r2SCAN+rVV10 gives a CuInP<sub>2</sub>S<sub>6</sub> monolayer (CuInP<sub>2</sub>S<sub>6</sub>-type) (at +1% biaxial strain, uniform polarization reversal at fixed lattice, starting with the dipole pointing up, s is the path length over all atoms) (remark: not checked against measurements) a height of the mobile cation above the layer's middle at s = 0.28 Å of 1.13 Å, a height of the mobile cation above the layer's middle at s = 0.65 Å of 0.83 Å, a height of the mobile cation above the layer's middle at s = 1.02 Å of 0.51 Å, a height of the mobile cation above the layer's middle at s = 1.45 Å of 0.23 Å, a height of the mobile cation above the layer's middle at s = 1.69 Å of 0.14 Å and a height of the mobile cation above the layer's middle at s = 1.95 Å of 0.00 Å.